- Sr2MnPd3Ge4 (P-4m2, #115): DFT (r2SCAN) elastic constant (C11) 134 GPa, elastic constant (C12) 42.5 GPa, elastic constant (C13) 74.1 GPa, elastic constant (C33) 118 GPa, elastic constant (C44) 43.0 GPa, elastic constant (C66) 24.0 GPa
- Hf2ZrPt4Sb4 (I-42m, #121): DFT (r2SCAN) elastic constant (C11) 185 GPa, elastic constant (C12) 98.5 GPa, elastic constant (C13) 96.5 GPa, elastic constant (C33) 181 GPa, elastic constant (C44) 59.7 GPa, elastic constant (C66) 66.2 GPa
- Sc3ZrPd4 (R-3m, #166): DFT (r2SCAN) elastic constant (C11) 174 GPa, elastic constant (C12) 100 GPa, elastic constant (C13) 91.9 GPa, elastic constant (C33) 175 GPa, elastic constant (C44) 36.6 GPa, elastic constant (C14) -2.3 GPa
- Y6CuS5 (C2/m, #12): DFT (r2SCAN) elastic constant (C44) 69.2 GPa, elastic constant (C55) 67.8 GPa, elastic constant (C66) 53.1 GPa, elastic constant (C15) -22.0 GPa, elastic constant (C25) 22.0 GPa, elastic constant (C35) -1.1 GPa
- Ti6Sb2S (P-62m, #189): DFT (r2SCAN) elastic constant (C11) 210 GPa, elastic constant (C12) 103 GPa, elastic constant (C13) 98.0 GPa, elastic constant (C33) 171 GPa, elastic constant (C44) 75.0 GPa
- ZrPtGa (P-62m): DFT (r2SCAN) elastic constant (C11) 278 GPa, elastic constant (C12) 111 GPa, elastic constant (C13) 134 GPa, elastic constant (C33) 221 GPa, elastic constant (C44) 88.0 GPa
- Mo3IrB3 (Cmcm, #63): DFT (r2SCAN) elastic constant (C44) 201 GPa, elastic constant (C55) 211 GPa, elastic constant (C66) 209 GPa
- Sr3Al2Bi4 (C2/c): r²SCAN+rVV10 elastic constant (C46) -0.4 GPa